First-principles data

crystal, case, theory, remark, "In 3d5/2 BE (vs. E_vac of the adsorbate-free surface, one-point calibration to experiment) [eV]"
pristine am-InGaZnO₄ surface, "In atom (bonded to 3 N, and to 2 O of the surface) of intact adsorbed In(NMe2)3, surface coverage 0.86 nm⁻²", r²SCAN ΔSCF on r²SCAN+rVV10 geometries, "its lab check passed, but had no case like this; one small patch, and a learned potential made the glass; its calibration, in a metal, may not carry over", 450.70
amorphous SiO₂ surface at a coverage of 4.1 OH per nm², "In atom (in CH3In; bonded to C, and to 2 O of the surface) of the adsorbed product of the step O-H* + O-InMe2* → (O)2InMe* + CH4 (earlier: InMe3 binds at O-H and loses Me as CH4), surface coverage 0.69 nm⁻²", HSE06 ΔSCF on r²SCAN+rVV10 geometries, "its lab check passed, but had no case like this; one small patch, and a learned potential made the glass; the surface is metastable, as it has a lower form; its calibration, in a metal, may not carry over; the product may have lower forms", 451.85
bare (111) slab of bixbyite-phase In₂O₃, "surface In atom (bonded to 5 O, and to Cl of the adsorbate; 1.0 Å below the adsorbate-free surface's top heavy atom; one of 2 alike) beside the adsorbed product of the step HfCl4 → HfCl3* + Cl*, surface coverage 0.56 nm⁻²", HSE06 ΔSCF on r²SCAN+rVV10 geometries, "its lab check passed, but had no case like this; its calibration, in a metal, may not carry over; the product may have lower forms", 449.47